Computed values

We ran r²SCAN on H3 K1 Mn1 in Pm3̄m, no. 221 and found that its mass density is 2.61 g/cm^3 and its energy of cohesion is 2.40 eV atom⁻¹.